According to r²SCAN, yttrium heptatantalate (YTa₇O₁₉) in P-6c2 (+0.5% biaxial strain in the (0001) plane) has a V/N of 12 Å3/atom. At the r²SCAN level, MgPd₅Al₂ in I4/mmm shows a V/N of 15 Å3/atom.